Simulation summary

* clean α-Al2O3(0001) surface, etch step *AlBr2 + HBr(g) → *AlBr2-Br + H (on 1 O) (HBr splitting its H-Br bond; once the site has reacted with 2 HBr), 1.37 nm² supercell: r²SCAN+rVV10 (remark: the reference surface relaxed to a lower form; the site starts with other ligands than the equation's) length of the new Al-Br bond in the product 2.60 Å